PBEsol gives cubic Na2PbClF6 (space group Fm-3m) a formation energy of -1.69 eV/atom. RPBE predicts that Fe7Rh4Ni3 (space group Pm) (remark: doubtful: it includes the strain energy of another functional's geometry) has a formation energy of 0.00 eV/atom. PBE+SOC gives hexagonal TaMo2N3 (space group P6_3/mmc) a formation energy of -0.55 eV/atom. SevenNet-0 (machine-learned potential) predicts that InGaSb2 (space group Ima2) has a formation energy of -0.12 eV/atom. SCAN predicts that SbVSe4 (space group P-6m2) (remark: doubtful: it includes the strain energy of another functional's geometry) has a formation energy of -0.27 eV/atom. r2SCAN+SOC predicts that an isolated sheet of MoSSe has a formation energy of -0.86 eV/atom. PBEsol predicts that hexagonal Hf4SiN3 (space group P6_3/mmc) has a formation energy of -1.63 eV/atom. PBEsol gives monoclinic InGaPAs (space group Pm) a formation energy of -0.25 eV/atom.